First-principles data

## Si(111) with a monolayer of H (one on each outermost Si atom), etch step (*Si)3Si(NH2) + HCl(g) → (*Si)2SiCl(NH2) + *SiH (HCl breaking the Si-Si back bond), periodic slab with a lateral area of 1.15 nm²
r2SCAN+rVV10 results
change in surface-normal dipole per cell at the TS vs. the pre-reaction surface (outward positive): -0.44 e Å
Hirshfeld charge on the reacting Cl atom at the transition state: -0.22 e
Hirshfeld charge on the reacting H atom at the transition state: -0.03 e
out-of-plane dipole change per cell with the reaction products still adsorbed (relative to the surface before reaction, positive outwards): -0.12 e Å

## hydroxylated α-cristobalite SiO2(101) (4.9 OH/nm², single silanols), etch step (*O)HfF3 + HF(g) + H2O(g) → *OH + HfF4(g) + H2O(g) (HF breaking the last Hf-O back bond, with H2O as the proton's relay; once the site has reacted with 2 HF; Hf in place of the reacting Si atom; the site also has a dative bond to *OH), periodic slab with a lateral area of 1.63 nm²
r2SCAN+rVV10 results
remark: the reference surface relaxed to a lower form
Δμ⊥ per cell (outward positive, post-step minus pre-step surface, any gas product gone): 0.63 e Å

## Ge(110) with a monolayer of H (one on each outermost Ge atom), etch step (*Ge)(*GeH)2GeH + H2O(g) → (*GeH)2GeH(OH) + *GeH (H2O breaking the Ge-Ge back bond), periodic slab with a lateral area of 1.36 nm²
r2SCAN+rVV10 results
remark: the saddle covers only a later part of the step
change in surface-normal dipole per cell at the TS vs. the pre-reaction surface (outward positive): 0.20 e Å
Hirshfeld charge on the reacting O atom at the transition state: -0.19 e
Hirshfeld charge on the reacting H atom at the transition state: 0.03 e